{"compound": "Ti3Ga7", "space_group": "C2/m", "method": "r2SCAN meta-GGA", "real part of the relative permittivity at 633 nm": 4.0, "imaginary permittivity ε″ at 633 nm": 25}
{"compound": "Mg2Pd3Zn3", "space_group": "Pmmm", "method": "r2SCAN meta-GGA", "real part of the relative permittivity at 633 nm": -13, "imaginary permittivity ε″ at 633 nm": 5.9}
{"compound": "tetragonal Sc2HfAlN", "space_group": "P4/mmm, #123", "method": "r2SCAN meta-GGA", "real part of the relative permittivity at 633 nm": 19, "imaginary permittivity ε″ at 633 nm": 21}
{"compound": "orthorhombic SrCaCuSb2", "space_group": "Cmc2_1, #36", "method": "r2SCAN+rVV10", "real part of the relative permittivity at 633 nm": 6.5, "imaginary permittivity ε″ at 633 nm": 3.1}
{"compound": "orthorhombic SrNi2Ir", "space_group": "Pmmn, #59", "method": "r2SCAN meta-GGA", "real part of the relative permittivity at 633 nm": -4.4, "imaginary permittivity ε″ at 633 nm": 19}
{"compound": "ZrZn3", "space_group": "Pmmn", "method": "r2SCAN meta-GGA", "real part of the relative permittivity at 633 nm": -1.2, "imaginary permittivity ε″ at 633 nm": 13}
{"compound": "CaPtAl6", "space_group": "P4/mmm", "method": "r2SCAN meta-GGA", "real part of the relative permittivity at 633 nm": 4.1, "imaginary permittivity ε″ at 633 nm": 17}
{"compound": "tetragonal La3Al2O7", "space_group": "I4/mmm, #139", "method": "r2SCAN meta-GGA", "real part of the relative permittivity at 633 nm": 2.4, "imaginary permittivity ε″ at 633 nm": 2.3}
{"compound": "Zr3Ir2PtAl3", "space_group": "P-62m", "method": "r2SCAN meta-GGA", "real part of the relative permittivity at 633 nm": 7.9, "imaginary permittivity ε″ at 633 nm": 29}
{"compound": "orthorhombic La2PtGa3", "space_group": "Fmmm, #69", "method": "r2SCAN meta-GGA", "real part of the relative permittivity at 633 nm": -0.68, "imaginary permittivity ε″ at 633 nm": 11}
{"compound": "TaPd3Zn2", "space_group": "P4/mmm", "method": "r2SCAN meta-GGA", "real part of the relative permittivity at 633 nm": -7.7, "imaginary permittivity ε″ at 633 nm": 18}
{"compound": "monoclinic La3Mg2Sn4", "space_group": "C2/m, #12", "method": "r2SCAN meta-GGA", "real part of the relative permittivity at 633 nm": 7.8, "imaginary permittivity ε″ at 633 nm": 19}